Calculated properties

[r2SCAN+rVV10] Co2MnSi(111) [Fm-3m]/Er2O2Se(0001) [P-3m1] junction: shortest distance across = 1.91 Å, interface dipole = 1.10 eV
[r2SCAN+rVV10 with HSE06 band edges] P-6m2 WN(0001) on Pnma NaMgF3(001) (remark: this method failed a lab check: a barrier's change between two metals on one substrate): electron barrier = 2.84 eV, hole barrier = 6.77 eV
[a dielectric-dependent hybrid + spin-orbit coupling] β-AlIn0.25Ga0.75O3–β-(In0.125Ga0.875)2O3 heterointerface (substrate: β-Ga2O3(010)): electron barrier from the first layer into the second = -0.858 eV, calculated first layer's gap = 5.733 eV, calculated second layer's gap = 4.846 eV
[r2SCAN+rVV10 with HSE06 band edges] BaSiF6(11-20) [R-3m]/TlErS2(0001) [R-3m] heterostructure (remark: 4f levels left out): valence offset (film less substrate) = -6.33 eV, conduction offset (film less substrate) = 2.18 eV